DFT results

ZrO2(-111) (monoclinic, hydroxylated, 4.5 bridging OH/nm²), band of the bend of OH bonded to two Zr (the higher in wavenumber of 2 such; 6 modes per cell), 1.3 nm² supercell / r2SCAN+rVV10 (remark: such values missed their lab check in r2SCAN+rVV10) / harmonic vibrational frequency (intensity-weighted average) 775 cm-1 / harmonic frequency with H replaced by D 580 cm-1
amorphous InGaZnO4 of low density (5.53 g/cm³), In atom (neighbours O at 2.07, 2.17, 2.20, 2.24 and 2.32 Å; nearest metal Ga at 3.09 Å; 2.11 Å from the defect) at an O vacancy (charge +1; the missing O was bonded to 2 In and 2 Ga; nearest metals Ga at 1.9 Å, In at 2.1 Å, Ga at 2.5 Å, In at 2.6 Å and Ga at 3.4 Å) / r2SCAN meta-GGA (remark: not checked against measurements; a learned potential made the glass; this method's Ga and In couplings were 30 to 70% too small in two measured radicals; the isotropic part lacks core polarization; this form is never the stable one in HSE06) / isotropic hyperfine parameter a for In-115 949 MHz / ¹¹⁵In hyperfine interaction along the principal axis of weakest coupling 914 MHz / intermediate-magnitude principal value of the ¹¹⁵In hyperfine tensor 916 MHz / largest-magnitude eigenvalue of the In-115 hyperfine matrix 1016 MHz
bare, unpassivated (001) surface of the monoclinic polymorph of HfO2, reacted HBr (split into Br (on Hf) and H (on O)), adsorbed at an areal density of 0.95/nm² / r2SCAN on r2SCAN+rVV10 geometries (remark: the surface is metastable, as it has a lower form; other products may be lower) / adsorbate-induced VL shift vs. the surface before adsorption 0.30 eV
RhAl (space group Pm-3m), (100) surface, outer planes as cut: Rh/Al/Rh/Al at depths of 0.0/1.5/3.0/4.5 Å / optB88-vdW//rev-vdW-DF2 (remark: not checked against measurements) / γ_surf (at mid-range chemical potentials) 2.92 J m⁻²
gaseous OsOF2⁺, doublet, cation of: difluorooxoosmium / ωB97X-D3(BJ) / d(Os–O) 1.609 angstrom / Os–F interatomic distance (central atom to ligand) 1.786 angstrom / angle subtended at Os by two F atoms 118 ° / F–Os–O angle 121 °
OH/H-terminated Si0.5Ge0.5(100) (OH on Si and H on Ge of each dimer, alternating sides along the row), O atom (bonded to Mo; one of 2 alike) of intact adsorbed MoO2Cl2, adsorbed at an areal density of 0.82/nm² / r2SCAN+rVV10 (remark: one random arrangement of the alloy; at best metastable, as a reacted form is lower) / bond distance R(O–Mo) 1.67 angstrom / z coordinate relative to the highest non-hydrogen atom of the slab without adsorbate 2.9 angstrom
thermal atomic layer deposition of NiSi2 from nickelocene and then SiH4 on the silicon-terminated NiSi2(111) surface, doses: 10 Pa for 2 s then 100 Pa for 10 s, with 5 s purges / a mean-field microkinetic model on optB88-vdW//rev-vdW-DF2 (worse than guessing on published processes) (remark: this model missed its lab check; growth from the precursor alone may be false; the model has no sink for the precursor's carbon, so any that stays limits growth; no growth of NiSi2, with solid SiC favoured; that may be false, as this functional puts deposition too far uphill; not yet steady) / net per-cycle Ni growth at 200 °C 0.14 atoms/nm² / net per-cycle Si growth at 200 °C 0.069 atoms/nm²
the reaction HCHO* → CH2* + O* on Co/Si-terminated CoSi(100) / r2SCAN+rVV10//rev-vdW-DF2 (remark: not checked against measurements; the slab's lower magnetic state isn't used) / reaction energy with each species adsorbed separately -0.47 eV
clean TiN(100), reaction WF6 → WF5* + F* at a full inhibitor layer of bis(dimethylamino)dimethylsilane (bound by SiMe2(NMe2)2 → SiC4H12N* + C2H6N*; 1.1 per nm²), less one molecule per cell,, 1.78 nm² slab cell, gas phase at 10 Pa / transition-state theory on optB88-vdW//r2SCAN+rVV10 (remark: not checked against measurements; its electronic state is in doubt; with estimated vibrations) / common logarithm of the net per-site reaction rate in s⁻¹ at 250 °C, competition from other reactions ignored 4.1 / common logarithm of the net per-site reaction rate in s⁻¹ at 400 °C, competition from other reactions ignored 4.1 / common logarithm of the net per-site reaction rate in s⁻¹ at 550 °C, competition from other reactions ignored 4.0
AlN(0001), with NH2 on three in four of the top Al atoms and NH3 on the rest, surface N atom (bonded to 2 H and N; accepting 2 H bonds from N; 1.1 Å above the adsorbate-free surface's top heavy atom) beside reacted XeF2 (split into Xe (with no bond to the surface), F (with no bond to the surface) and F (on Al)), coverage 1.00 per nm² / r2SCAN ΔSCF on r2SCAN+rVV10 geometries (remark: its lab check passed, but had no case like this; the slab has an unscreened polarization field; the slab's own field lowers the top's lines by roughly 0.55 eV against the substrate's; other products may be lower) / BE(N 1s) relative to E_vac of the surface prior to adsorption (single-line experimental calibration) 403.52 eV / XPS chemical shift of N 1s from the substrate component 2.82 eV / N 1s XPS shift due to initial-state effects, measured from the substrate's own peak 1.43 eV
PtAl2 (space group Fm-3m), N migration by the interstitial mechanism / RPBE on rescaled r2SCAN geometries (remark: not checked against measurements; a lower, broken-up form of the interstitial isn't counted) / classical energy barrier to three-dimensional migration (no ZPE) 0.40 eV / activation energy for three-dimensional migration including r2SCAN zero-point energy 0.38 eV
non-crystalline SiO2 with 4.1 surface OH groups per square nanometer, MoO2Cl2 adsorbed on a full inhibitor layer of acetic acid (bound by AcOH + OH* → C2H3O2* + H2O; 3.4 per nm²), less one molecule per cell,, 1.45 nm² surface unit cell / transition-state theory on r2SCAN+rVV10 (remark: not checked against measurements; one patch of a glass that a learned potential made; the slab has a lower form; with estimated vibrations) / Arrhenius activation energy of molecular desorption at 400 °C 0.83 eV / log10 of the attempt frequency for molecular desorption in s⁻¹ at 400 °C 17.6 / decadic logarithm of the molecular desorption rate constant in s⁻¹ at 250 °C 9.6 / decadic logarithm of the molecular desorption rate constant in s⁻¹ at 400 °C 11.4 / decadic logarithm of the molecular desorption rate constant in s⁻¹ at 550 °C 12.5
gaseous CrOBr3⁺, singlet, cation of: tribromooxochromium / PBE0-D3(BJ)//ωB97X-D3(BJ) (remark: a ground state's spin is unsure) / E(triplet) − E(singlet) 0.52 eV
TiSi2 (space group Fddd), cleavage on the (110) plane, C54 structure, axes b < a < c, cut between atomic planes 0.72 Å apart, with Si outermost on both sides / r2SCAN meta-GGA (remark: r2SCAN probably overstates the clean faces' magnetism) / rigid-body separation energy E_sep at a crack opening of 0.15 Å 0.119 J m⁻² / rigid-body separation energy E_sep at a crack opening of 0.3 Å 0.412 J m⁻² / rigid-body separation energy E_sep at a crack opening of 0.45 Å 0.809 J m⁻² / rigid-body separation energy E_sep at a crack opening of 0.6 Å 1.257 J m⁻² / rigid-body separation energy E_sep at a crack opening of 0.68 Å 1.504 J m⁻² / rigid-body separation energy E_sep at a crack opening of 0.8 Å 1.873 J m⁻²
zirconium nitride (space group Fm-3m), Cu at the Zr position (Cu(Zr)) / PBEsol on r2SCAN geometries (remark: not checked against measurements) / dissolution energy of Cu with elemental bulk Cu and Zr as reference states 4.46 eV
aluminum (space group Fm-3m), (111) cleavage with Be replacing Al atoms at the fracture plane, Be coverage 3.63 atoms nm⁻² or 1 per 4 primitive 1×1 cells, no net cell charge, cleavage through a 2.30 Å interlayer gap / r2SCAN+rVV10 on r2SCAN geometries (remark: not checked against measurements) / change in work of separation per Be solute atom vs. the undoped crystal, without surface relaxation 0.26 eV / ideal cleavage strength (rigid separation, estimated at the opening where the r2SCAN stress peaks) 15.3 GPa / relative change in cohesive strength vs. the pure crystal (estimated at the r2SCAN peak-stress separation) 9.0 %